Simulation summary

ZnHfF6 (No. 225)
functional: PET-MAD-S 1.6 (machine-learned potential)
B0: 87 GPa

CaAu2P4 (No. 139)
functional: GGA-PBEsol
calculated electronic band gap: 0.00 eV

rock-salt SrS (Fm-3m), -0.8% uniaxial strain along [111]
functional: mBEEF
calculated minimum direct band gap: 3.787 eV
measured: unstrained SrS (NaCl structure, Fm-3m): smallest direct gap = 4.83 eV (2 K, at X)

PtAlSn (No. 216)
functional: r²SCAN
remark: doubtful
N(E) within ~0.4 eV of EF: 0.356 states/eV per atom